First-principles data

## clean (111) surface of iridium, C atom (in CH3Cl2Si; bonded to 3 H and Si) of reacted SiMeCl3 (split into CH3Cl2Si (on Ir) and Cl (on Ir)), coverage 0.98 × 10¹⁴ cm⁻²
RPBE ΔSCF on r²SCAN+rVV10 geometries results
remark: not checked against measurements; other products may be lower
core-level C 1s binding-energy shift (relative to C bonded to 3 H and Si in gaseous SiMeCl3, after adding the adsorbate-free surface's work function): -1.84 eV

## amorphous SiO2 surface with F at an areal density of 4.1 atoms/nm², C atom (bonded to H, C and N; one of 2 alike) of intact adsorbed imidazole, coverage 0.69 × 10¹⁴ cm⁻²
HSE06 ΔSCF on r²SCAN+rVV10 geometries results
remark: not checked against measurements; one small patch, and a learned potential made the glass; the surface is metastable, as it has a lower form
core-level C 1s binding-energy shift (relative to C bonded to H, C and N in gaseous imidazole, 1.37 and 1.37 Å from its heavy neighbours): 1.35 eV

## amorphous Al2O3 surface with F at an areal density of 7.2 atoms/nm², C atom (bonded to 2 H and C, and to Al of the surface) of intact adsorbed AlEt3, coverage 0.90 × 10¹⁴ cm⁻²
r²SCAN ΔSCF on r²SCAN+rVV10 geometries results
remark: not checked against measurements; one small patch, and a learned potential made the glass; the surface is metastable, as it has a lower form; partly dissociated, with a bond stretched by over 18%; a bond of the surface opens
C 1s binding energy minus that of C with bonds to 2 H, C and Al in triethylaluminium vapour: 1.01 eV
initial-state part of the C 1s shift (relative to C bonded to 2 H, C and Al in gaseous AlEt3): 1.95 eV
final-state (screening) part of the C 1s shift (relative to C bonded to 2 H, C and Al in gaseous AlEt3): -0.94 eV

## clean (0001) surface of ruthenium, C atom (bonded to 2 H, N and C) of intact adsorbed BuNH2, coverage 0.99 × 10¹⁴ cm⁻²
r²SCAN ΔSCF on r²SCAN+rVV10 geometries results
remark: not checked against measurements
core-level C 1s binding-energy shift (relative to C bonded to 2 H, N and C in gaseous BuNH2, after adding the adsorbate-free surface's work function): -0.29 eV
initial-state part of the C 1s shift (relative to C bonded to 2 H, N and C in gaseous BuNH2, after adding the adsorbate-free surface's work function): 1.99 eV
final-state (screening) part of the C 1s shift (relative to C bonded to 2 H, N and C in gaseous BuNH2, after adding the adsorbate-free surface's work function): -2.28 eV

## bare Mo(110), C atom (in C4H10Ga; bonded to 2 H, C and Ga) of reacted GaEt3 (split into C4H10Ga (on Mo) and C2H5 (on Mo)), coverage 0.89 per nm²
RPBE ΔSCF on r²SCAN+rVV10 geometries results
remark: not checked against measurements; other products may be lower
core-level C 1s binding-energy shift (relative to C bonded to 2 H, C and Ga in gaseous GaEt3, after adding the adsorbate-free surface's work function): -1.21 eV

## Si(100)-(2×1) with the dangling bond of every dimer atom saturated by one H, C atom (in C4H12NSi; bonded to 2 H, N and C; one of 2 alike) of the adsorbed product of the step Si-H* + SiH2(NEt2)2 → Si-SiH2(NEt2)* + HNEt2, coverage 0.85 × 10¹⁴ cm⁻²
HSE06 ΔSCF on r²SCAN+rVV10 geometries results
remark: not checked against measurements; the product may have lower forms
core-level C 1s binding-energy shift (relative to C bonded to 2 H, N and C in gaseous SiH2(NEt2)2): -0.69 eV

## bare W(110), C atom (in C8H10O2Ru; bonded to 2 H, C and Ru; one of 2 alike) of reacted tricarbonyl(2,3-dimethylbutadiene)ruthenium (split into C8H10O2Ru (on W) and CO (on W)), coverage 0.88 per nm²
r²SCAN ΔSCF on r²SCAN+rVV10 geometries results
remark: not checked against measurements; other products may be lower; a charge-transfer final state, so the main line may lie higher
core-level C 1s binding-energy shift (relative to C bonded to 2 H, C and Ru in gaseous Ru(dmbd)(CO)3, after adding the adsorbate-free surface's work function): -1.20 eV
final-state (screening) part of the C 1s shift (relative to C bonded to 2 H, C and Ru in gaseous Ru(dmbd)(CO)3, after adding the adsorbate-free surface's work function): -1.96 eV

## clean TiN(100), C atom (in C9H17HfN2; bonded to 3 H and N; one of 4 alike) of the adsorbed product of the step HfCp(NMe2)3 → Hf(C5H5)(NMe2)2* + NMe2*, coverage 0.86 × 10¹⁴ cm⁻²
RPBE ΔSCF on r²SCAN+rVV10 geometries results
remark: not checked against measurements; the program warned about the relaxation's electronic state; the product may have lower forms; the hole is probably overscreened in this small cell
work-function-corrected C 1s BE shift (adsorbate-free surface Φ added) relative to C coordinated to 3 H and one N in tris(dimethylamino)cyclopentadienylhafnium vapor: -1.58 eV

## hydroxylated monoclinic HfO2(-111), with 2.3 terminal OH, 2.3 bridging OH and 2.3 H2O per nm², C atom (in C2H3O2; bonded to 2 O and C) of reacted acetic acid (split into C2H3O2 (on Hf) and H (on O)), coverage 0.76 per nm²
PBEsol ΔSCF on r²SCAN+rVV10 geometries results
remark: not checked against measurements; other products may be lower; less sure, as electrons probably drifted into a level that the hole pulls down
C 1s core-electron binding energy shift (ΔCEBE) relative to C bound to 2 O and C in an isolated AcOH molecule: -1.76 eV

## Si3N4 (amorphous, 4.3 NH2 + 4.3 NH per nm²), C atom (in C9H10O2Ru; bonded to O and Ru, and to N of the surface) of reacted RuCpEt(CO)2 (inserted into a surface Si-N bond), coverage 0.86 × 10¹⁴ cm⁻²
PBEsol ΔSCF on r²SCAN+rVV10 geometries results
remark: not checked against measurements; one small patch, and a learned potential made the glass; the surface is metastable, as it has a lower form; other products may be lower
core-level C 1s binding-energy shift (relative to C bonded to O and Ru in gaseous RuCpEt(CO)2): -2.24 eV

## clean AlN(10-10), C atom (bonded to 3 H and Al, and to Al of the surface) of intact adsorbed AlMe3, coverage 1.08 × 10¹⁴ cm⁻²
r²SCAN ΔSCF on r²SCAN+rVV10 geometries results
remark: not checked against measurements; at best metastable, as a reacted form is lower
ΔE_B(C 1s) relative to gaseous Me3Al (reference C bound to 3 H and Al): -0.62 eV
initial-state contribution to the C 1s core-level shift relative to C bonded to 3 H and Al in gas-phase AlMe3: 0.81 eV
final-state (screening) part of the C 1s shift (relative to C bonded to 3 H and Al in gaseous AlMe3): -1.43 eV

## SiO2 on the polar faces of 4H-SiC (model 4), C atom (bonded to 1 N at 1.56 Å and 3 Si at 1.93 to 1.95 Å; bonded to the added N; 1.3 Å into the 4H-SiC from the interface at the Si face (0001) of 4H-SiC) at a C dangling bond (backed by three C, a C on a Si site of the top layer) with N in place of the C (charge 0; 0.9 Å into the 4H-SiC from the interface at the Si face (0001) of 4H-SiC) in a stack
r²SCAN ΔSCF on HSE06 geometries results
remark: atoms' shifts narrowly missed their lab check; one small model of the interface
C 1s CLS vs. the same atom with the defect absent: 0.64 eV